DFT results

## KIr6GeAs3 in P-6m2
r2SCAN meta-GGA results
calculated VBM–CBM gap: 0.00 eV